Calculations on an In atom (bonded to 5 O; 3.94 Å from the defect) at an O vacancy with one H 3.8 Å away (charge -1; as H on metal; the missing O was bonded to 3 In and 1 Zn; the metals nearest to the vacant site are Zn at 1.8 Å, In at 1.8 Å, In at 2.2 Å, Zn at 2.9 Å and In at 3.2 Å) in non-crystalline In-Zn oxide of metal composition In:Zn = 2:1 with HSE06 on r2SCAN geometries (remark: such values missed their lab check, which had only other elements; a learned potential made the glass; it may ionize in a larger cell; metals trap two of the electrons, and in HSE06 such forms are almost never as stable as charge +1) yield a ¹¹⁵In quadrupolar coupling constant C_Q of 342 MHz.
Calculations on an In atom (bonded to 6 O at 2.12 to 2.27 Å) in non-crystalline In-Zn oxide of metal composition In:Zn = 5:1 (defect-free quenched configuration #3) with HSE06 on r2SCAN geometries (remark: such values missed their lab check, which had only other elements; a learned potential made the glass) yield a ¹¹⁵In quadrupolar coupling constant C_Q of 212 MHz.
Calculations on an In atom (bonded to 6 O at 2.12 to 2.36 Å) (the higher in coupling of 2 such) in non-crystalline In-Ga oxide of metal composition In:Ga = 2:1 (defect-free quenched configuration #3) with r²SCAN (remark: such values missed their lab check, which had only other elements; a learned potential made the glass) yield a ¹¹⁵In quadrupolar coupling constant C_Q of 181 MHz and an EFG asymmetry parameter η of 0.24.
Calculations on an In atom (bonded to 5 O; to 6 O without the defect; 2.57 Å from the defect) at an O vacancy holding one H (charge +1; as H on metal; the missing O was bonded to 4 In; nearest metals In at 2.0 Å, In at 2.2 Å, In at 2.4 Å, In at 2.6 Å and In at 3.3 Å) in amorphous In-Ga oxide (In:Ga = 3:1) with HSE06 on r2SCAN geometries (remark: such values missed their lab check, which had only other elements; a learned potential made the glass) yield a ¹¹⁵In quadrupolar coupling constant C_Q of -173 MHz.
Calculations on an In atom (neighbours O at 2.07, 2.09, 2.11, 2.14 and 2.15 Å; nearest metal In at 2.96 Å; 2.2 Å from the defect) at an O vacancy (charge +2; the missing O was bonded to 4 In; nearest metals In at 2.2 Å, In at 2.5 Å, In at 2.5 Å, In at 2.6 Å and In at 3.1 Å) in In-Ga-Zn oxide (amorphous, 4:1:1 metal atomic ratio) with r²SCAN (remark: such values missed their lab check, which had only other elements; a learned potential made the glass) yield a ¹¹⁵In quadrupolar coupling constant C_Q of 177 MHz and an EFG asymmetry parameter η of 0.78.
Calculations on an In atom (bonded to 5 O; 3.11 Å from the defect) at an O vacancy (charge +2; the missing O was bonded to 2 In and 1 Ga; nearest metals Ga at 2.1 Å, In at 2.2 Å, In at 2.3 Å, In at 3.1 Å and Zn at 3.4 Å) in In-Ga-Zn oxide (amorphous, 3:1:1 metal atomic ratio) with HSE06 on r2SCAN geometries (remark: such values missed their lab check, which had only other elements; a learned potential made the glass) yield a ¹¹⁵In quadrupolar coupling constant C_Q of -134 MHz.
With HSE06 on r2SCAN geometries, we obtain for an In atom (bonded to 6 O; 3.48 Å from the defect) at interstitial H (charge -1; as a hydroxyl; nearest metals Ga at 2.6 Å, Ga at 2.6 Å, In at 2.6 Å, Ga at 2.6 Å and In at 2.7 Å) in amorphous In-Ga-Zn oxide (In:Ga:Zn = 3:2:1) (remark: such values missed their lab check, which had only other elements; a learned potential made the glass; it may ionize in a larger cell; metals trap two of the electrons, and in HSE06 such forms are almost never as stable as charge +1) a ¹¹⁵In quadrupolar coupling constant C_Q of 159 MHz.
With LAK on r2SCAN geometries, we obtain for an In atom (bonded to 5 O; to 4 O without the defect; 3.92 Å from the defect) at interstitial H (charge -1; as H on metal; nearest metals Zn at 1.6 Å, In at 2.2 Å, Zn at 2.4 Å, In at 3.1 Å and Zn at 3.1 Å) in non-crystalline In-Zn oxide of metal composition In:Zn = 1:2 (remark: such values missed their lab check, which had only other elements; a learned potential made the glass; usually not the lowest form at this charge) a ¹¹⁵In quadrupolar coupling constant C_Q of 148 MHz.